Computed values

Within r²SCAN, the scandium tin sulfide Sc<sub>4</sub>SnS<sub>2</sub> (Cmcm) is found to have a calculated density of 4.19 g/cc, a decomposition energy (negative if stable) of 19 meV atom⁻¹, a cohesive energy of 5.09 eV/atom and a total DOS at the Fermi energy of 0.61 per eV per atom. HoPd5As (P4/mmm) was studied in r²SCAN, where its calculated density equals 10.95 g/cc, its decomposition energy (negative if stable) equals -45 meV atom⁻¹ and its total DOS at the Fermi energy equals 0.27 per eV per atom. monoclinic germanium phosphide was studied in r2SCAN+D4, where its calculated density equals 3.99 g/cc. In experiments on GeP (tetragonal high-pressure phase (distorted NaCl), quenched, I4mm), the density is 4.9 g/cm³ (X-ray density). Within r²SCAN, Rb4HfO4 (P21/c) is found to have a calculated density of 4.73 g/cc, a decomposition energy (negative if stable) of -73 meV atom⁻¹ and a cohesive energy of 4.53 eV/atom. the hafnium niobium carbide HfNb<sub>2</sub>C (Cmmm) was studied in r²SCAN, where its calculated density equals 9.71 g/cc, its decomposition energy (negative if stable) equals 103 meV atom⁻¹, its cohesive energy equals 7.16 eV/atom and its total DOS at the Fermi energy equals 0.49 per eV per atom. AgBC<sub>4</sub>N<sub>4</sub> (silver tetracyanoborate) (P-43m) was studied in r2SCAN+rVV10, where its calculated density equals 1.98 g/cc, its decomposition energy (negative if stable) equals 622 meV atom⁻¹ and its cohesive energy equals 5.62 eV/atom. Experiment gives it a density of 1.964 g/cm³ (cubic, X-ray density). Within r2SCAN+rVV10, padmaite (BiPdSe) is found to have a calculated density of 9.71 g/cc, a decomposition energy (negative if stable) of -32 meV atom⁻¹, a cohesive energy of 3.65 eV/atom and a total DOS at the Fermi energy of 0.39 per eV per atom. In the lab, BiPdSe (P213) shows a density of 9.86 g/cm³ (padmaite, calculated from X-ray cell). ordered Mg<sub>0.25</sub>Zn<sub>0.75</sub>O (Cm) was studied in r²SCAN, where its calculated density equals 4.98 g/cc and its decomposition energy (negative if stable) equals 26 meV atom⁻¹. Within r²SCAN, the lanthanum iridium boride LaIr<sub>2</sub>B<sub>2</sub> (Fddd) is found to have a calculated density of 11.81 g/cc, a decomposition energy (negative if stable) of -63 meV atom⁻¹, a cohesive energy of 6.96 eV/atom and a total DOS at the Fermi energy of 0.40 per eV per atom. the mercury beryllium selenide Hg<sub>3</sub>BeSe<sub>4</sub> (P-43m) was studied in r2SCAN+rVV10, where its calculated density equals 7.55 g/cc, its decomposition energy (negative if stable) equals 53 meV atom⁻¹ and its cohesive energy equals 2.47 eV/atom. beta-sodium aluminate was studied in r²SCAN, where its calculated density equals 2.78 g/cc, its decomposition energy (negative if stable) equals -107 meV atom⁻¹ and its cohesive energy equals 5.41 eV/atom. Experiment gives it a density of 2.693 g/cm³ (β). Tb7RhBr12 (R-3) was studied in HSE06, where its calculated density equals 5.42 g/cc and its decomposition energy (negative if stable) equals 2 meV atom⁻¹.